Simulation summary

## Al7P4Sb2As in P1
revTPSS results
mixing enthalpy with respect to R3 Al$_7$P$_4$Sb$_3$ and R3 Al$_7$P$_4$As$_3$: 4.860 meV/atom